ScNbO4 in P21/c was studied in SevenNet-0+D3(BJ) (machine-learned potential), where its mean atomic volume equals 12 Å³/atom.